DFT results

a Si vacancy near the Si3N4/Si(001) interface (9.3 Å into the Si from interface 1, at a site bonded to 4 Si) was studied in DFT-HSE06 (remark: one site in one model; shallow levels aren't counted; a nearby site is lower; a lower state of another sort isn't counted; the defect moves or rebonds away from this site; the carrier is trapped on other atoms nearby), where its stable charge with the Fermi level at the VBM of Si equals 1 e and its stable charge with the Fermi level at the CBM of Si equals -2 e.

interstitial H near the interfaces of the Si(001)/SiO2/ZrO2 stack (0.4 Å into the amorphous ZrO2 from interface 2, the first interface of SiO2 with ZrO2, bonded to 1 O at charge +1, bonded to 2 Zr at charge -1) was studied in HISS (remark: one site in one model; shallow levels aren't counted; includes a wider rearrangement of the stack; its depth differs with its charge), where its stable charge with the Fermi level at the VBM of Si equals 1 e and its stable charge with the Fermi level at the CBM of Si equals -1 e.

HfSiO4/Si(001) interface with a nearby oxygen vacancy (7.4 Å into the amorphous HfSiO4 from interface 2, the lower (001) face of Si against HfSiO4, at a site bonded to 1 Hf + 1 Si) was studied in HISS (remark: one site in one model; shallow levels aren't counted; a lower structure may be missing), where its stable charge with the Fermi level at the VBM of Si equals 2 e and its stable charge with the Fermi level at the CBM of Si equals 0.00 e.

interstitial H near the Al2O3/Si(001) interface (0.0 Å into the amorphous Al2O3 from interface 2, the lower (001) face of Si against Al2O3, bonded to 1 Si at charge +1, bonded to 1 Si at charge -1) was studied in DFT-HSE06 (remark: one site in one model; shallow levels aren't counted), where its stable charge with the Fermi level at the VBM of Si equals 1 e and its stable charge with the Fermi level at the CBM of Si equals -1 e.

Within HISS, an O vacancy near the interface of Hf0.5Zr0.5O2/SiO2 on Si(001) (0.1 Å into the amorphous SiO2 from interface 2, the first interface of SiO2 with Hf0.5Zr0.5O2, at a site bonded to 1 Hf + 1 Si + 1 Zr) (remark: one site in one model; shallow levels aren't counted) is found to have a stable charge with the Fermi level at the VBM of Si of 2 e and a stable charge with the Fermi level at the CBM of Si of 0.00 e.

interstitial B near the interface of Si4O5N2 on Si(001) (0.5 Å into the amorphous Si4O5N2 from interface 2, bonded to 1 O + 2 Si at charge +1, bonded to 1 N + 1 O + 1 Si at charge -1) was studied in TASK (remark: one site in one model; shallow levels aren't counted; includes a wider rearrangement of the stack; its depth differs with its charge), where its stable charge with the Fermi level at the VBM of Si equals 1 e and its stable charge with the Fermi level at the CBM of Si equals -1 e.